Simulation summary

| compound | space group | theory | remark | E_mix (ref. La3ScO and La3ScS, both Pm-3m) [meV atom⁻¹] |
|---|---|---|---|---|
| La6Sc2SO | No. 225 | MACE-MPA-0 (machine-learned potential) | doubtful: the cell and its end members may not have kept one structure | 2.429 |